We ran PBE+D3 on a (100)-oriented surface of gallium aluminum phosphide (Ga<sub>2</sub>AlP<sub>3</sub>) [#119] (7.7 Å thick) and found that its electron affinity is 4.2 eV. When a (010)-oriented surface of scandium copper indium oxide (ScCu<sub>3</sub>In<sub>2</sub>O<sub>6</sub>) [#12] (9.8 Å thick) is calculated with DFT-LDA, the electron affinity is 4.2 eV.